According to DFT (r2SCAN), Hf₃S₄ (hafnium sulfide) in Cmmm has a formation energy from the elements of -1.64 eV/atom.